Calculated properties

With DFT (r2SCAN), we obtain for CaC2-type barium dioxide (-0.75% [110] uniaxial strain) an energy relative to the unstrained cell of 0.497 meV/atom and a uniaxial stress, positive in tension of -1.038 GPa. Calculations on Zn₃PI₃ (space group #6) (-3.6% axial strain along [100] at fixed cross-section) with DFT (LDA) yield an energy relative to the unstrained cell of 8.991 meV/atom and a uniaxial stress, positive in tension of -2.962 GPa. Calculations on SnGe₃Si₆ (space group #44) (biaxially strained by -1.5% in the (100) plane) with DFT (PBEsol) yield an energy relative to the unstrained cell of 4.985 meV/atom and a mean in-plane stress, positive in tension of -2.343 GPa. Calculations on hafnium lead carbide MAX phase (biaxially strained by +0.75% in the (0001) plane) with PET-MAD-S 1.6 (machine-learned potential) yield an energy relative to the unstrained cell of 1.549 meV/atom and a mean in-plane stress, positive in tension of 1.833 GPa. Calculations on Cu₂SiS₃ (space group #36) (biaxially strained by +1.5% in the (010) plane) with DFT (r2SCAN) yield an energy relative to the unstrained cell of 3.934 meV/atom and a mean in-plane stress, positive in tension of 2.377 GPa. With DFT (PBEsol), we obtain for IrBaSiO₆ (space group #149) (-2% [11-20] uniaxial strain) (remark: doubtful) an energy relative to the unstrained cell of 1.840 meV/atom and a uniaxial stress, positive in tension of -2.186 GPa. With DFT (PBEsol), we obtain for NiAs-type MgTe (space group P63/mmc) (+1.5% biaxial strain in the (11-20) plane) an energy relative to the unstrained cell of 3.222 meV/atom and a mean in-plane stress, positive in tension of 1.319 GPa. With MACE-MPA-0 (machine-learned potential), we obtain for Al₂FeMn (space group #123) (+2% biaxial strain parallel to (100), zero out-of-plane strain) an energy relative to the unstrained cell of 7.646 meV/atom and a mean in-plane stress, positive in tension of 4.668 GPa.